Calculations on a Li atom occupying a Cu lattice site (site 1 of 2) in NiCu6Zn (No. 123) (1 out of 24) with r2SCAN+rVV10+SOC (remark: doubtful: it includes the strain energy of another functional's geometry) yield an energy of substitution of 0.03 eV.